Simulation summary

According to r2SCAN+rVV10, Y/V co-doped tetragonal ZrO2 (P42/nmc) with 6.25% Y and 6.25% V on the cation sites (fully relaxed Zr28Y2V2O64 supercell, one special quasi-random structure) (remark: not checked against measurements) has an average high-frequency dielectric constant ε_∞ of 5.12.
At the r2SCAN on HSE06 geometries level, C on O's site next to Ca on Al's site in alpha-Al2O3 (R-3c) (charge -1, spin 1, about C1 symmetry, nucleus: C with 3 Al at 1.91 to 2.08 Å and 1 Ca at 2.34 Å, part of the defect and with the most spin) shows an atomic spin population (Voronoi partitioning) of 1.496 electrons.
At the r2SCAN+rVV10 level, an O atom (bonded to O and 2 Hf of the surface) of adsorbed atomic O on clean m-HfO2(-111) (adsorbate coverage of 0.76 per nm²) shows an O–O(surface) bond distance of 1.49 angstrom, a distance from O to the nearest surface Hf atom of 2.18 angstrom, a d_max(O–Hf) to the surface of 2.30 angstrom and a vertical distance above the highest heavy atom of the adsorbate-free surface of 0.3 angstrom.
At the DD-r2SCAN level, a scandium atom occupying a silicon lattice site (Sc_Si) in sinoite (Si2N2O) (total spin moment of 2 μB in the +1 charge state and 1 μB in the 0 charge state) (remark: such values missed their lab check) shows a structural relaxation energy of the q = +1 state from the atomic positions of the q = 0 state of 0.98 eV, a Huang–Rhys factor S for relaxation in charge state +1 from the geometry of charge state 0 of 14, an effective mode energy in charge state +1, one-dimensional +1/0 configuration coordinate of 62 meV, a structural relaxation energy of the q = 0 state from the atomic positions of the q = +1 state of 1.12 eV, a Huang–Rhys factor S for relaxation in charge state 0 from the geometry of charge state +1 of 15 and an effective mode energy in charge state 0, one-dimensional +1/0 configuration coordinate of 68 meV.
At the PBEsol + defect scattering theory level, an added Ti atom in Al3Ti (I4/mmm) (having taken the site of one Al, which it pushed off, D022 structure) (remark: not checked against measurements; a host atom left its site as it relaxed) shows a Tr(Δρ_0)/(3c) (c → 0) of 34.5 μΩ cm per at.%.
At the DD-PBE0 on HSE06 geometries level, a gallium atom occupying a zirconium lattice site (Ga_Zr) in monoclinic ZrO2 (P2_1/c, monoclinic) (charge +1, spin 1, about C1 symmetry, nucleus: Zr with 7 O at 2.06 to 2.27 Å, 3.72 Å from the atom with the most spin) (remark: a lower, rearranged state exists; the isotropic part is numerically unsure by about 3 MHz; the isotropic part lacks core polarization) shows a ⁹¹Zr isotropic hyperfine coupling constant of 6.60 MHz.
At the r2SCAN level, the (110) face of BN (F-43m, cubic) (19.1 Å slab with mixed B–N outer layers top and bottom, cut plane between planes 1.28 Å apart, 2.55 × 7.22 Å reconstructed surface mesh) (remark: may be a surface state) shows an energy to raise an electron from the highest filled state to the vacuum level of 5.88 eV.
At the PBEsol level, diffusion of S within the plane of the Σ3 (112)/[1-10] symmetric tilt GB of FCC Ir (remark: the same calculation in r2SCAN missed its lab check) shows a segregation energy, E_seg, with respect to the most stable bulk site in Ir (negative for attraction) of -1.12 eV.
At the r2SCAN ΔSCF level, a Ga atom (neighbours O at 1.85, 1.85 and 1.89 Å; H at 1.57 Å; nearest metal Ga at 2.97 Å; 1.57 Å from the defect) at interstitial H (charge -1; as H on metal; nearest metals Ga at 1.6 Å, Ga at 1.8 Å, Ga at 2.8 Å, Ga at 2.8 Å and Ga at 3.0 Å) in Ga2O3 in the amorphous phase (remark: not checked against measurements; a learned potential made the glass; usually not the lowest form at this charge; includes a lasting rearrangement of the glass; without the cell's charged background, about 0.2 eV higher per unit of positive charge) shows a Ga 2p XPS binding energy shift vs. the mean over Ga atoms in the defect-free film of -0.11 eV.
According to rev-vdW-DF2, the SiCl3 adsorbate on the silicon-terminated (10-12) face of NbSi2 already covered by 3.9 additional silicon atoms per square nanometer (surface cell area 1.53 nm²) (remark: the surface itself rearranges; the search may have missed a lower arrangement of the layer) has a shortest silicon-silicon bond from adsorbate to surface of 2.33 angstrom and a length of the longest Cl-Si bond within the adsorbed species of 2.07 angstrom.
According to LAK on r2SCAN geometries, an In atom (bonded to 6 O at 2.13 to 2.36 Å) in amorphous oxide of In and Ga in the atomic ratio 2:1 (quenched, defect-free, sample ID 5) (remark: such values missed their lab check, which had only other elements; a learned potential made the glass; the sign means little, as η is near 1) has a ¹¹⁵In nuclear quadrupole coupling constant (C_Q) of -134 MHz.
At the rev-vdW-DF2//r2SCAN+rVV10 level, the reaction Hf* + 4 F* + CH3SH(g) → Hf vacancy + HfF3(SCH3)(g) + HF(g) at a top Hf atom (originally bonded to 6 F; already out on the surface, 6.3 Å from its lattice site) on F-covered monoclinic HfO2(-111), 18.3 F atoms/nm² (1.31 nm² supercell with the surface rebuilt) (remark: r2SCAN+rVV10 missed its lab check on which materials etch; the surface has many rebuilt forms, and lower ones may exist; the surface is metastable, as it has a lower form) shows an overall reaction energy per atom removed of 2.95 eV.